lanthanum gallium telluride La4GaTe3 (P2/c, #13); r2SCAN+rVV10; ⟨q_Bader⟩(La) 1.50 e; ⟨q_Bader⟩(Ga) -1.86 e; ⟨q_Bader⟩(Te) -1.38 e
Ca4AgAuN (Cmcm); DFT-r2SCAN; ⟨q_Bader⟩(Ca) 1.37 e; ⟨q_Bader⟩(Ag) -1.65 e; ⟨q_Bader⟩(Au) -1.80 e; ⟨q_Bader⟩(N) -2.02 e
TiTaMn2 intermetallic (Fm-3m, #225); DFT-r2SCAN; ⟨q_Bader⟩(Ti) 1.27 e; ⟨q_Bader⟩(Ta) 0.47 e; ⟨q_Bader⟩(Mn) -0.87 e
calcium nickel iron oxide Ca2NiFeO6 (C2/m, #12); r2SCAN+U; ⟨q_Bader⟩(Ca) 1.61 e; ⟨q_Bader⟩(Ni) 1.51 e; ⟨q_Bader⟩(Fe) 1.98 e; ⟨q_Bader⟩(O) -1.12 e
Na3SiTe3 (P2_1/c, #14); r2SCAN+rVV10; ⟨q_Bader⟩(Na) 0.85 e; ⟨q_Bader⟩(Si) 0.76 e; ⟨q_Bader⟩(Te) -1.10 e
Y6Ru2Bi intermetallic (Immm, #71); DFT-r2SCAN; ⟨q_Bader⟩(Y) 1.18 e; ⟨q_Bader⟩(Ru) -2.57 e; ⟨q_Bader⟩(Bi) -1.95 e
CdTaO3F (P2_1/m, #11); DFT-r2SCAN; ⟨q_Bader⟩(Cd) 1.43 e; ⟨q_Bader⟩(Ta) 2.99 e; ⟨q_Bader⟩(O) -1.21 e; ⟨q_Bader⟩(F) -0.78 e
Zr2Pd9In intermetallic (P4/mmm, #123); DFT-r2SCAN; ⟨q_Bader⟩(Zr) 1.82 e; ⟨q_Bader⟩(Pd) -0.49 e; ⟨q_Bader⟩(In) 0.81 e
Ra3V2S8 (R-3m); r2SCAN+rVV10; ⟨q_Bader⟩(Ra) 1.58 e; ⟨q_Bader⟩(V) 1.62 e; ⟨q_Bader⟩(S) -1.00 e
Zr3TeBr7 (P3m1); r2SCAN+rVV10; ⟨q_Bader⟩(Zr) 1.80 e; ⟨q_Bader⟩(Te) -0.88 e; ⟨q_Bader⟩(Br) -0.65 e
scandium titanium tin carbide Sc2TiSnC (P4/mmm, #123); DFT-r2SCAN; ⟨q_Bader⟩(Sc) 1.53 e; ⟨q_Bader⟩(Ti) 1.23 e; ⟨q_Bader⟩(Sn) -1.95 e; ⟨q_Bader⟩(C) -2.33 e
Sr3CaAg4 (Pm); DFT-r2SCAN; ⟨q_Bader⟩(Sr) 1.29 e; ⟨q_Bader⟩(Ca) 1.34 e; ⟨q_Bader⟩(Ag) -1.30 e
Co3P2 (tricobalt diphosphide) (P-4m2, #115); DFT-r2SCAN; ⟨q_Bader⟩(Co) 0.24 e; ⟨q_Bader⟩(P) -0.36 e
Y4CoRu (C2/c); DFT-r2SCAN; ⟨q_Bader⟩(Y) 1.24 e; ⟨q_Bader⟩(Co) -2.09 e; ⟨q_Bader⟩(Ru) -2.88 e
Rh8Pt intermetallic (I4/mmm, #139); DFT-r2SCAN; ⟨q_Bader⟩(Rh) 0.04 e; ⟨q_Bader⟩(Pt) -0.33 e
K4UO2(PO4)2 (P42/nmc); DFT-r2SCAN; ⟨q_Bader⟩(K) 0.88 e; ⟨q_Bader⟩(U) 3.09 e; ⟨q_Bader⟩(P) 3.84 e; ⟨q_Bader⟩(O) -1.43 e